First-principles data

DFT-PBEsol run on Au2 Cu1 Ta1 [#99] finished: ρ(300 K) = 16.3 uOhm cm